DFT results

Ca–Sn pair (neutral atoms, isolated), lowest-lying state found, taken as positive with the positive pole at Sn by scalar-relativistic r2SCAN → electric dipole moment at an internuclear distance of 2 Å -3.69 D, electric dipole moment at an internuclear distance of 2.2 Å -5.24 D, electric dipole moment at an internuclear distance of 2.4 Å -2.91 D, electric dipole moment at an internuclear distance of 2.6 Å -3.45 D
AlHBr2(a) → AlHBr(a) + Br(a) on the W(110) facet by RPBE//rev-vdW-DF2 (remark: this method puts whole depositions too far uphill) → reaction energy with each species adsorbed separately -0.73 eV
low-density a-InGaZnO4 (ρ = 4.75 g/cm³), O atom (bonded to 1 In, 1 Ga and 1 Zn; 3.53 Å from the defect) at an O vacancy holding one H (charge +1; as H on metal; the missing O was bonded to 1 In, 1 Ga and 1 Zn; nearest metals In at 2.0 Å, Zn at 2.0 Å, Ga at 3.4 Å, In at 3.6 Å and Zn at 4.1 Å) by r2SCAN (remark: such values missed their lab check; a learned potential made the glass) → ¹⁷O C_Q 5.28 MHz, electric-field-gradient (EFG) asymmetry η 0.72
polar Pca2₁ phase of Hf0.5Zr0.5O2 with 9.38 cat.% Cd and compensating vacancies on 4.69% of O sites, fully relaxed, one Zr15Hf14Cd3O61 special quasirandom structure (SQS), single-domain, x_1 along the long axis and x_3 along P, with P referenced to fluorite by r2SCAN+rVV10 (remark: not checked against measurements; the polar phase is strongly distorted; a more distorted form of the stress-free polar phase is lower) → d31 2.6 pm/V, d32 -2.3 pm/V, d15 9.8 pm/V, d24 24.5 pm/V
a bilayer of H-WSTe (Te-W-S from the bottom) on MoSe2 in AbA BaB stacking, sites lettered from the bottom, anions in capitals, strained to a common lattice by optB86b-vdW (remark: not checked against measurements; sensitive to the choice of valence shells) → interlayer separation measured between the facing planes of atoms 3.306 angstrom
gas-phase dissociative ionization e⁻ + EtCOMe → CH3CH2C(O)CH2⁺ (rearranged) + H + 2 e⁻, parent molecule: 2-butanone by ωB97M-V//ωB97X-D3(BJ) → thermochemical threshold E_th(0 K) 10.68 eV
hcp-Ru STGB (11-24)[1-100] with Co solute, 0.65 nm² per solute atom by r2SCAN (remark: only its sign was checked against measurements; the host has moments that may be an artifact) → Rice-Wang change in work of separation per solute atom, solute at its most stable site on either fracture surface (negative if embrittling) -0.57 eV, change in work of separation per unit area (solute at its most stable site on either fracture surface) -0.14 J/m^2
gaseous WOF⁺, triplet, cation of: fluorooxotungsten by PBE0-D3(BJ)//ωB97X-D3(BJ) (remark: the singlet is spin-contaminated, so the true gap is probably about twice this) → singlet–triplet splitting ΔE_ST (singlet minus triplet, no ZPE) 0.34 eV